Simulation summary

NbTa2Hf2C5 in No. 166 was studied in PET-OMAD-S (machine-learned potential), where its bulk modulus K equals 269 GPa.